Calculated properties

Calculations on an O atom (bonded to Mo, and to Al of the surface) of intact adsorbed MoO2Cl2 on bare AlN(10-10) surface (coverage 1.08 per nm²) with r2SCAN ΔSCF on r2SCAN+rVV10 geometries (remark: not checked against measurements; partly dissociated, with a bond stretched by over 18%; at best metastable, as a reacted form is lower; less sure, as electrons probably drifted into a level that the hole pulls down) yield an O 1s binding energy shift relative to O bonded to Mo in gas-phase MoO2Cl2 of -2.16 eV and an electronic relaxation part of the oxygen 1s XPS shift, referenced to O attached to Mo in MoO2Cl2 vapour of -1.42 eV.
With transition-state theory on r2SCAN+rVV10, we obtain for the reaction C6H9* + H2O → hexyne + OH* at a full inhibitor layer of 3-hexyne (bound by hexyne → C6H9* + ½ H2; 3.3 per nm²) on clean Mo(110) surface (1.54 nm² cell, gas at 10 Pa) (remark: this method missed its lab check on layers' densities and losses) a log10[k_des(product) (s⁻¹)] at 250 °C of -1.1 and a log10 of the reaction probability per surface collision at 250 °C of -8.5.
With ωB97M-V//PBE0-D3(BJ), we obtain for the gas-phase reaction ZnMe(NHtBu) → ZnMe(NH2) + Me2C=CH2 (remark: not checked against measurements) an enthalpy of activation, ΔH‡, at T = 298 K for one step of 268.9 kJ/mol, a Gibbs free energy of activation at 298 K and 1 bar (one step) of 270 kJ/mol, a Gibbs free energy of activation at 500 K and 1 bar (one step) of 270 kJ/mol and a Gibbs free energy of activation at 700 K and 1 bar (one step) of 271 kJ/mol.
With PBEsol on r2SCAN geometries, we obtain for rhodium interstitial in amorphous Ta2N (relaxed from the largest voids, mean over sites) (remark: the same calculation in r2SCAN missed its lab check; a learned potential made the glass; other atoms move most in some hops; single hops understate the barrier to diffusion) an activation energy of the lowest-barrier elementary jump of 1.71 eV and a transition-state solution energy for the easiest hop, relative to bulk rhodium of 0.90 eV.
Calculations on penetration of atomic carbon into the silicon-terminated (011) surface of IrSi (axes b < a < c, 1.3 C atoms/nm², from its most stable site on the surface to that up to 2.15 Å deep) with r2SCAN+rVV10 on rescaled rev-vdW-DF2 geometries (remark: not checked against measurements) yield an effective barrier for the overall process, ZPE not included of 1.68 eV.
Calculations on an O atom (bonded to 2 Ga and 2 Zn at 1.87 to 2.20 Å) in reduced-density amorphous InGaZnO4 (ρ = 5.53 g cm⁻³) (defect-free, quenched sample 2) with r2SCAN (remark: such values missed their lab check; a learned potential made the glass; the sign means little, as η is near 1) yield a ¹⁷O quadrupolar coupling constant C_Q of 2.84 MHz and an EFG asymmetry parameter η of 0.97.
With LAK on r2SCAN geometries, we obtain for an O atom (bonded to 2 In and 1 Ga; 3.28 Å from the defect) at an O vacancy (charge 0; the missing O was bonded to 4 In; nearest metals In at 1.8 Å, In at 2.2 Å, In at 2.3 Å, In at 2.4 Å and Ga at 3.6 Å) in indium gallium oxide (amorphous, 3 In per 1 Ga) (remark: such values missed their lab check; a learned potential made the glass) a ¹⁷O quadrupolar coupling constant C_Q of 4.28 MHz.
With HISS, we obtain for mercury substituting for silicon in α-quartz silica (No. 154) (net spin 1 μB at charge +1 and 0 μB at charge 0) (remark: it has rearranged away from the named sites; the same atoms are lower as another defect; such values missed their lab check) an emission FWHM at 0 K for electron capture in charge state +1 of 0.61 eV.
With HSE06 ΔSCF on r2SCAN+rVV10 geometries, we obtain for a C atom (in C4H12NSi; bonded to N and 3 C) of reacted SiH2(NHtBu)2 (split into C4H12NSi (on Hf and O) and C4H10N (on Hf)) on clean m-HfO2(-111) (coverage 0.76 per nm²) (remark: not checked against measurements; other products may be lower) a core-level C 1s binding-energy shift (relative to C bonded to N and 3 C in gaseous SiH2(NHtBu)2) of 0.56 eV.
Calculations on the gas-phase dissociative electron attachment e⁻ + SiMe2(OiPr) → SiMe2⁻ + OiPr with r2SCAN-D4//ωB97X-D3(BJ) (remark: not checked against measurements) yield a 0 K thermochemical limit for the reaction of 3.27 eV.
Calculations on HfCp2Cl2 adsorbed on bare Ru(0001) (coverage 0.99 per nm², intact) with r2SCAN+rVV10 (remark: at best metastable, as a reacted form is lower in r2SCAN+rVV10) yield a total Bader charge summed over the adsorbate atoms, net of nuclear charge of -0.19 e and a change in work function on adsorption (ΔΦ) of -1.75 eV.
Calculations on one H2O molecule in non-crystalline Ta2O5 (at one cell's bottleneck, in a ring of 6 Ta and 6 O atoms, centred 0.98 Å from the nearest atom of the undisturbed glass, closest contact H to O 1.75 Å) with r2SCAN+rVV10 (remark: not checked against measurements; a learned potential made the glass; bonds of the glass change; for the intact gas, which may also react with the glass; a lower path may be missing; the top is approximate, as no saddle converged) yield a permeation energy barrier ΔE_perm (top of the easiest pathway through the glass, with the free gas as zero) of 0.55 eV, a diffusion barrier (highest point on the lowest-barrier path through the glass, relative to the lowest-energy site) of 1.52 eV and a ZPE correction to the activation energy of permeation of 0.12 eV.
Calculations on the band of the antisymmetric C-H stretch of CH3 bonded to C (mixed with the antisymmetric C-H stretch of CH2 bonded to C and S; the lower in wavenumber of 2 such; one mode per cell) at the reacting site after the step EtSH → SEt* + H* (EtSH dissociates at a bond to H) on clean Cu(111) surface (0.9 nm² cell) with rev-vdW-DF2 (remark: the product may have lower forms) yield an average length of the bonds undergoing the stretching vibration of 1.103 angstrom.
Calculations on CHF3 adsorbed on the Rh(111) surface with RPBE//rev-vdW-DF2 (remark: the same calculation in rev-vdW-DF2 missed its lab check) yield an energy of adsorption (negative = exothermic) of 0.10 eV and a formation energy referenced to gas-phase HF, CH4 and H2 of 2.47 eV.
With PBEsol ΔSCF on r2SCAN+rVV10 geometries, we obtain for a surface Ru atom (bonded to 6 Al and 4 Ru, and to O of the adsorbate; level with the adsorbate-free surface's top heavy atom; one of 2 alike) beside intact adsorbed OH on bare RuAl(110) surface (coverage 1.00 per nm²) (remark: its lab check passed, but had no case like this) a Ru 3d5/2 core-level shift with respect to the substrate line of 0.00 eV.
With rev-vdW-DF2//r2SCAN+rVV10, we obtain for atomic F adsorbed on GaN(0001), with three Cl for every four top Ga atoms (coverage 0.95 per nm²) (remark: not checked against measurements; the slab has an unscreened polarization field; at best metastable, as a reacted form is lower in r2SCAN+rVV10) an adsorption energy, defined as E(adsorbate/surface) − E(surface) − E(free adsorbate) of -2.75 eV and an E(adsorbate/surface) − E(surface) − ½E(F2) of -1.57 eV.
Calculations on Hf0.5Zr0.5O2:Si (polar orthorhombic, Pca2_1) with Si on 6.25% of cation sites and 3.12% of O sites vacant, the vacancies uncompensated (stress-free, one quasi-random Hf15Zr15Si2O62 cell) with r2SCAN+rVV10 (remark: the polar phase is strongly distorted) yield a V per cation of 33.34 Å³ and a mean polar displacement of the anions from their fluorite sites of 0.207 angstrom.
With r2SCAN+rVV10 on rescaled rev-vdW-DF2 geometries, we obtain for interstitial F in the subsurface of Al-terminated θ-CuAl2(001) (the most weakly bound atom of an adsorbed layer of 9.6 F atoms/nm² (7 per cell), with the others left on the surface, most stable site 2.15 to 5 Å deep) (remark: the same calculation in rev-vdW-DF2 missed its lab check on pure metals; the layer reconstructs the surface, and other reconstructions may be lower) an energy relative to the adsorbed state F* of 1.43 eV.
With ωB97M-V//ωB97X-D3(BJ), we obtain for gaseous Hf(NH2)(NMe2)2 (name: amidobis(dimethylamido)hafnium) a Hf 5d contribution to the orbital occupied by the extra electron at the optimized anion geometry of 47 %, a Hf 6s contribution to the orbital occupied by the extra electron at the optimized anion geometry of 39 %, a portion of the geometry-optimised anion's extra-electron orbital falling outside the shells occupied in the free atoms of 8 % and a root-mean-square radius of the excess electron's orbital at the optimized anion geometry of 2.5 angstrom.
With B2GP-PLYP-D3(BJ)//ωB97X-D3(BJ), we obtain for the reaction HfCl3(OCH2CF3)(g) → HfCl3(g) + OCH2CF3(g) (remark: not checked against measurements) a bond dissociation energy (BDE) at 0 K of 5.50 eV.
Calculations on an unsupported 12-cation-layer Hf0.5Zr0.5O2 (101) slab cleaved from the monoclinic P21/c phase (Hf and Zr in alternate planes, bare) with PBEsol on r2SCAN+rVV10 geometries (remark: not checked against measurements) yield a surface energy (mean of both faces) of 1.68 J m-2, an E − E(bulk monoclinic P21/c) of 359.0 meV per cation and an unsigned vacuum potential jump ΔV_vac between opposite faces of 0.01 eV.
With DLPNO-CCSD(T)/CBS//B3LYP-D4 plus ωB97M-V/SMD solvation, we obtain for the aqueous cleavage of the Si-O bond of SiF3-OSi(OH)3 (a cluster model of SiO2) by F⁻ (3 further explicit waters, etchant at 1 mol/L, associative path) (remark: this method missed its lab check; the change with temperature is unreliable) a log10 of the Eyring rate constant per bond (s⁻¹) at 80 °C and 1 M etchant of 4.1.
Calculations on one Pt-for-Si substitution 3.0 Å deep in NiSi2(111) with Si termination with BEEF-vdW on rescaled rev-vdW-DF2 geometries (remark: the same calculation in rev-vdW-DF2 missed its lab check on pure metals) yield a substitution energy of Pt for Si relative to bulk Pt and bulk Si of -0.41 eV and a segregation energy E_seg with respect to the same type of site at a depth of 4.6 Å (negative if this site is favoured) of 0.20 eV.
Calculations on AlMe2Cl adsorbed on fluorinated α-Al2O3(0001), with 15.3 bridging F per nm² (coverage 0.73 per nm², intact) with ωB97M-V//r2SCAN+rVV10 (remark: not checked against measurements) yield an E_ads (vs. ½ [AlMe2Cl]2) of 0.24 eV.
Calculations on ZnF2(110) (1.65 nm² cell) with HSE06-D3(BJ)//r2SCAN+rVV10 yield a HOMO level of the slab relative to vacuum of -9.63 eV and a vacuum-aligned CBM energy of the slab of -4.08 eV.
Calculations on an O atom (of a hydroxyl; neighbours Ga at 1.85 Å (which has 4 O), Ga at 2.16 Å (5 O); H at 0.985 Å; 0.99 Å from the defect) at an O vacancy holding two H (charge +2; as one H on metal and a hydroxyl; the missing O was bonded to 3 Ga; nearest metals Ga at 1.8 Å, Ga at 1.8 Å, Ga at 2.6 Å, Ga at 3.1 Å and Ga at 3.5 Å) in amorphous Ga2O3 (a-Ga2O3) with LAK ΔSCF on r2SCAN geometries (remark: a learned potential made the glass; without the cell's charged background, about 0.2 eV higher per unit of positive charge) yield an O 1s core-level shift (CLS) from the mean O binding energy in the pristine film of 1.44 eV.
With HSE06, we obtain for an intact Si–O bond close to the interface between amorphous SiO2 and the amorphous InGaZnO4 beneath it (model 2) (2.1 Å into the amorphous SiO2 from interface 1, total charge 0, reaction: Si-O + a free H atom → Si• + H-O) (remark: one path at one site in one model; an end point may not be fully relaxed; a higher saddle may be missing; more than one step, with one saddle converged; the path dips below its start; not checked against measurements) a barrier for the forward reaction of 0.84 eV.
With CCSD(T)//ωB97X-D3(BJ), we obtain for the gas-phase dissociation SMe → H2CS + H (parent molecule: methanethiyl radical) (remark: not checked against measurements) a bond dissociation energy (BDE) at 0 K of 2.17 eV.
Calculations on an O atom (bonded to 1 Ga and 2 Zn; to 1 Ga and 3 Zn without the defect; 3.29 Å from the defect) at interstitial H (charge -1; as H on metal; nearest metals In at 1.8 Å, Ga at 2.4 Å, Zn at 2.6 Å, Zn at 2.7 Å and Ga at 3.3 Å) in amorphous multicomponent oxide with In, Ga and Zn cations in a mole ratio of 1:1:4 with r2SCAN (remark: not checked against measurements; a learned potential made the glass; usually not the lowest form at this charge; without the cell's charged background, about 0.2 eV higher per unit of positive charge; with the core hole its sign may differ) yield an O 1s binding energy shift without final-state effects, relative to the O average in the defect-free film of 0.26 eV and an initial-state O 1s core-level binding energy shift relative to the same atom in the defect-free structure of 0.03 eV.
Calculations on an isolated pair of neutral S and W atoms (lowest electronic state found, relative to the separate atoms) with scalar-relativistic ωB97M-V (remark: not checked against measurements; lacks spin-orbit coupling, which matters here) yield an interatomic potential energy U(r) at r = 1.5 Å of 8.191 eV, an interatomic potential energy U(r) at r = 1.6 Å of 2.562 eV, an interatomic potential energy U(r) at r = 1.8 Å of -3.113 eV and an interatomic potential energy U(r) at r = 2 Å of -4.681 eV.
Calculations on Si nitride Si-N bond cleavage by H2PO4⁻ (Si(NHSiH3)3-NH2 cluster, aqueous phase) (3 further explicit waters, etchant at 1 mol/L, associative path) with r2SCAN-D4/SMD//B3LYP-D4 (remark: this method missed its lab check; ωB97M-V's Si-N barriers are far below those from measured etch rates) yield a Gibbs energy of activation at 25 °C taken as the largest increase from the reactants or any preceding minimum of 33.7 kJ/mol and a log10 of the Eyring rate constant per bond (s⁻¹) at 25 °C and 1 M etchant of 6.9.
With r2SCAN-D4//ωB97X-D3(BJ), we obtain for gas-phase negative ion formation via e⁻ + SiHF2Cl → SiHF2⁻ + Cl (remark: not checked against measurements) a 0 K thermochemical limit for the reaction of 3.39 eV.